Relaxed structures from a DFT study of F on O's site next to Y on Hf's site in HfSiO4 (I41/amd)

They can include metastable forms, forms that only their symmetry keeps from distorting, and reference structures, such as a clean host or a free molecule. Many lattices were held, and may come from another functional. Learned potentials proposed many of the starting structures, and made any amorphous part.

A supercell with the defect (1 F, 29 Hf, 119 O, 30 Si and 1 Y atoms, charge +1, net moment 1 μB), relaxed in HSE06:
180
Lattice="9.8718 3.2906 8.9562 3.2906 -9.8718 -8.9562 -3.2906 9.8718 -8.9562" pbc="T T T"
O -0.013 0.433 -16.757
Si -0.006 1.648 -15.675
O 1.212 -1.634 -15.266
O 1.205 1.65 -14.595
Hf 3.282 1.643 -14.182
O 3.31 -0.434 -13.771
O -0.01 3.725 -13.096
Si 3.312 -1.642 -12.684
Hf -0.021 1.658 -12.689
O 2.084 -4.917 -12.276
O 2.02 1.642 -12.265
O 4.429 1.661 -12.268
O 2.1 -1.639 -11.602
O 4.551 -1.624 -11.621
Si 3.297 -4.931 -11.196
Si 3.232 1.642 -11.189
Hf -0.008 4.934 -11.198
O 6.579 0.348 -10.78
O -0.021 0.443 -10.778
O -0.025 2.869 -10.777
O 6.578 2.886 -10.595
O 3.292 -6.145 -10.116
O 3.309 -3.715 -10.117
O 3.26 0.427 -10.105
O 3.265 2.852 -10.1
Hf 3.304 -8.223 -9.701
Hf 3.274 -1.645 -9.692
Si 6.578 1.483 -9.65
Si -0.021 1.655 -9.698
Hf 3.276 4.927 -9.702
O 5.372 -1.689 -9.265
O 1.215 -1.633 -9.295
O -1.215 4.937 -9.289
O 1.211 4.933 -9.288
O 5.371 4.949 -9.305
O 5.367 -4.961 -8.611
O 5.347 1.584 -8.628
O 7.808 1.585 -8.628
O 1.196 1.653 -8.619
O -1.203 8.212 -8.623
Hf 3.3 -4.937 -8.209
Si 6.581 -1.67 -8.173
Hf 3.254 1.634 -8.208
Si -0.001 4.935 -8.206
Si 6.581 4.93 -8.213
O 3.285 -7.014 -7.805
O 3.286 -2.864 -7.799
O 3.292 -0.44 -7.799
O 3.299 3.711 -7.801
O 3.294 6.141 -7.805
O 6.586 -2.875 -7.099
O 6.578 -0.432 -7.127
O -0.001 3.725 -7.122
O 6.575 3.704 -7.149
O 6.585 6.144 -7.133
O 0 6.15 -7.127
Hf 6.582 -4.955 -6.7
Si 3.292 -1.653 -6.715
Hf -0.011 1.646 -6.712
Hf 6.578 1.644 -6.681
Si 3.293 4.924 -6.724
Hf -0.014 8.223 -6.721
O 2.08 -4.943 -6.305
O 4.505 -4.936 -6.302
O 2.074 1.637 -6.308
O 4.503 1.638 -6.308
O 8.655 1.661 -6.309
O 2.071 8.171 -6.319
O 4.52 8.166 -6.322
O 2.081 -1.651 -5.635
O 4.512 -1.651 -5.641
O 8.658 -1.608 -5.642
O 2.084 4.936 -5.636
O 4.503 4.935 -5.637
O 8.646 4.94 -5.643
Si 3.296 8.035 -5.312
Si 3.292 -4.937 -5.223
Hf 6.587 -1.653 -5.212
Si 3.289 1.626 -5.229
Si 9.869 1.675 -5.23
Hf 0 4.938 -5.225
Hf 6.58 4.943 -5.223
O 6.579 -6.15 -4.812
O 6.588 -3.725 -4.795
O -0.002 0.439 -4.815
O 6.583 0.438 -4.812
O -0.002 2.865 -4.806
O 6.575 2.861 -4.814
O 0.015 7.015 -4.808
O 6.568 7.016 -4.81
F 3.297 9.354 -4.31
O 9.872 -3.622 -4.153
O 3.291 -3.727 -4.141
O 3.296 0.419 -4.144
O 9.877 0.469 -4.145
O 3.288 2.84 -4.149
O 9.87 2.881 -4.146
O 3.292 6.99 -4.106
Si 6.581 -4.942 -3.724
Hf 3.305 -1.656 -3.738
Hf 9.882 -1.577 -3.741
Si -0.001 1.648 -3.729
Si 6.582 1.65 -3.726
Hf 3.289 4.877 -3.729
Si 6.56 8.232 -3.73
O 5.38 -1.652 -3.328
O 1.264 -1.65 -3.312
O 7.808 -1.632 -3.324
O 1.223 4.932 -3.318
O 5.353 4.936 -3.319
O 7.776 4.948 -3.325
O 7.798 1.656 -2.652
O 5.321 8.249 -2.667
O 5.367 -4.949 -2.644
O 7.795 -4.936 -2.637
O 1.213 1.638 -2.65
O 5.368 1.645 -2.65
O 7.769 8.229 -2.644
Si 6.592 -1.646 -2.25
Hf 9.873 -4.797 -2.249
Hf 3.293 1.615 -2.235
Hf 9.876 1.677 -2.239
Si 6.568 4.944 -2.238
Hf 3.291 8.117 -2.128
O 3.307 -2.872 -1.826
O 9.878 -2.802 -1.829
O 3.304 -0.444 -1.826
O 9.884 -0.391 -1.827
O 3.291 3.689 -1.826
O 3.292 6.1 -1.799
O 6.593 -2.86 -1.166
O 6.586 -0.434 -1.172
O 6.576 3.729 -1.163
O 6.56 6.159 -1.157
O 6.604 10.302 -1.155
Hf 6.584 1.653 -0.754
Si 3.303 -1.658 -0.749
Si 9.882 -1.594 -0.741
Si 3.292 4.879 -0.724
Hf 6.596 8.231 -0.736
O 11.08 -4.924 -0.35
O 2.079 1.634 -0.338
O 4.504 1.632 -0.333
O 8.661 1.652 -0.335
O 4.5 8.187 -0.309
O 4.512 -1.651 0.333
O 8.667 -1.625 0.331
O 11.097 -1.631 0.333
O 8.645 4.942 0.344
O 4.504 4.907 0.351
Hf 6.586 -1.647 0.697
Si 3.29 1.633 0.749
Si 9.873 1.651 0.748
Hf 6.607 11.521 0.742
Hf 6.577 4.937 0.753
O 6.584 0.41 1.128
O 6.58 2.859 1.129
O 6.582 9.448 1.149
O 6.587 7.022 1.164
O 3.268 0.414 1.821
O 9.896 0.427 1.818
O 3.271 2.851 1.825
O 9.889 2.867 1.825
Hf 9.899 -1.64 2.233
Si 6.58 1.635 2.197
Si 6.584 8.242 2.238
O 5.368 4.959 2.662
O 7.79 4.961 2.661
O 5.328 1.629 3.224
O 7.832 1.633 3.225
O 7.799 8.264 3.317
Hf 9.875 1.654 3.73
Si 6.58 5.016 3.742
O 9.853 -0.432 4.138
O 6.58 3.873 4.886
Y 6.578 1.726 5.161
O 8.727 1.67 5.643
O 8.658 4.947 6.315
Si 9.924 1.647 6.721
O 9.895 2.857 7.811
